{"formula": "BiIn6Ni4Sb", "sg": "Amm2", "xc": "HSE06", "remark": "doubtful: it includes the strain energy of another functional's geometry", "formation energy referenced to the Fmm2 phases of Ni2In3Bi and Ni2In3Sb [meV per atom]": -2.446}